DFT results

Formula	Symmetry	System	Theory	Remark	Result
tetragonal LaIr₅Al₂	I4/mmm	on the lattice of LaPt5Al2	PBEsol+SOC	-	DOS near EF (about ±0.2 eV) 0.785 states/eV per atom
orthorhombic VRh	Cmmm	+4.5% biaxial strain in the (100) plane, other dimensions held	TM	-	DOS near EF (about ±0.2 eV) 0.747 states/eV per atom; average electron speed at the Fermi level 2.446 10⁵ m/s; E(ε) − E(0) 81.86 meV/atom; half-trace of the in-plane stress tensor (compression negative) 19.91 GPa
trigonal Mo₂N	P3̄1m	on the lattice of Nb2N	PBEsol	-	DOS near EF (about ±0.2 eV) 0.688 states/eV per atom
tetragonal YAg₂	I4/mmm	-	HSE06	-	DOS near EF (about ±0.2 eV) 0.333 states/eV per atom; average electron speed at the Fermi level 6.697 10⁵ m/s
InB4N3P2	Cm	-	GFN1-xTB (tight binding)	-	DOS near EF (about ±0.2 eV) 0.071 states/eV per atom
cubic LaScZn₂	Fm3̄m	-	PBEsol	doubtful: the average over energy may be far from the value at the Fermi level itself, and can even change the other way	DOS near EF (about ±0.2 eV) 1.193 states/eV per atom
trigonal BaCaCu₂P₂	P3̄m1	-	WC	-	DOS near EF (about ±0.2 eV) 0.196 states/eV per atom
tetragonal LaAgSi	I4₁md	-	optB88-vdW	-	DOS near EF (about ±0.2 eV) 0.795 states/eV per atom
tetragonal CaPdRhGe₂	I4̄m2	-	LDA	-	DOS near EF (about ±0.2 eV) 0.543 states/eV per atom
Zr2InAl	I-4m2	-	rev-vdW-DF2	-	DOS near EF (about ±0.2 eV) 0.604 states/eV per atom; average electron speed at the Fermi level 3.213 10⁵ m/s
monoclinic Ag₂In	C2/m	on the lattice of Mg2In	HSE06	-	DOS near EF (about ±0.2 eV) 0.295 states/eV per atom
tetragonal AuCoP	P4/nmm	on the lattice of RhCoP	r2SCAN+rVV10	-	DOS near EF (about ±0.2 eV) 0.716 states/eV per atom
V2Zn5Pt	C222	-	LDA	-	DOS near EF (about ±0.2 eV) 0.894 states/eV per atom; DOS spin polarization near EF 37.81 %; largest local spin magnetic moment μ_spin 1.065 μB
orthorhombic MoPt	Amm2	-	PBEsol+SOC	-	DOS near EF (about ±0.2 eV) 0.716 states/eV per atom
orthorhombic Hf₂ZrGa₃	Cmmm	-	rMS-RPBEl	-	DOS near EF (about ±0.2 eV) 0.650 states/eV per atom
orthorhombic Ca₂Pd₂Cd	Immm	-	WC	-	DOS near EF (about ±0.2 eV) 0.409 states/eV per atom
monoclinic Au₂Br₃Cl	Pm	-	PBEsol+D3(BJ)	-	DOS near EF (about ±0.2 eV) 0.727 states/eV per atom
MoSi2	P6222	on the lattice of CrSi2	PBEsol	-	DOS near EF (about ±0.2 eV) 0.025 states/eV per atom
trigonal Ga₃AlP₂Sb₂	P3m1	+1% uniaxial strain along [11-20]	LDA	-	DOS near EF (about ±0.2 eV) 0.045 states/eV per atom
tetragonal ScRuPtSn	I4̄m2	-	r2SCAN+rVV10	-	DOS near EF (about ±0.2 eV) 0.247 states/eV per atom; average electron speed at the Fermi level 7.832 10⁵ m/s
LuO2	P-1	-	optB88-vdW	-	DOS near EF (about ±0.2 eV) 0.467 states/eV per atom
tetragonal Ba₄MgSn	P4/mmm	-	HISS	-	DOS near EF (about ±0.2 eV) 0.587 states/eV per atom
CsCl-type LaCd	Pm3̄m	-	optB88-vdW	-	DOS near EF (about ±0.2 eV) 1.351 states/eV per atom; average electron speed at the Fermi level 3.019 10⁵ m/s
monoclinic InAl₃N₂As₂	Cm	-	HSE06	-	DOS near EF (about ±0.2 eV) 0.065 states/eV per atom